Calculated properties

ZrVSiN [R3m] by DFT-LDA → formation energy per atom -1.04 eV/atom
NbReSTe3 [P3m1] by DFT-LDA (remark: doubtful: it includes the strain energy of another functional's geometry) → formation energy per atom -0.25 eV/atom